heavily zinc-doped 3C-SiC (F-43m, doping concentration 3.0×10²¹ cm⁻³, 6.25% C-site substitution), periodically doped with neutral impurities, r2SCAN cell parameters from before doping, excluding SOC | HSE06 on r2SCAN geometries (remark: not checked against measurements; the valence band edge is ill-defined) | computed majority-channel Zn p gap-level centroid, E − E<sub>VBM</sub> 1.08 eV | computed lower edge of the majority-spin Zn p in-gap level relative to the valence band maximum 0.87 eV | computed top of the majority-spin Zn p level in the gap above the valence band edge 1.20 eV | electron occupancy of the spin-up (majority) Zn p level in the gap 100 % | majority-spin Zn p gap-level weight on Zn 28 %